Calculated properties

TiV2Pt6 [Immm] | DFT (r2SCAN) | elastic shear modulus: 104 GPa | Young modulus: 273 GPa
Ta5Sb3As [Cm] | r2SCAN+rVV10 | elastic shear modulus: 72 GPa | Young modulus: 180 GPa
YZnAl [P63/mmc] | DFT (r2SCAN) | elastic shear modulus: 58 GPa | Young modulus: 138 GPa
K3Mn2O8 [R-3m] | DFT (PBEsol) | elastic shear modulus: 15 GPa | Young modulus: 37 GPa
Ga3AlSe4 [P3m1] | DFT (r2SCAN) | elastic shear modulus: 15 GPa | Young modulus: 36 GPa
La4CON2 [I4/mmm] | DFT (PBEsol) | elastic shear modulus: 53 GPa | Young modulus: 134 GPa
AgP2 [P21/c] | r2SCAN+rVV10 | elastic shear modulus: 19 GPa | Young modulus: 52 GPa
Ag5TlSe [P4/nmm] | r2SCAN+rVV10 | elastic shear modulus: 13 GPa | Young modulus: 37 GPa